DFT results

When B substituting for Ga complexed with Ga on the As site in GaAs (charge +1, spin 1/2, about Cs symmetry, nucleus: As with 1 B at 2.14 Å and 3 Ga at 2.47 to 2.49 Å, 3.47 Å from the atom with the most spin, mean of 2 alike) is calculated with r²SCAN on HSE06 geometries (remark: probably depends on the cell's size), the arsenic-75 quadrupolar coupling constant C_Q is 22.9 MHz and the spin density integrated over the atom's Voronoi cell is 0.011 electrons.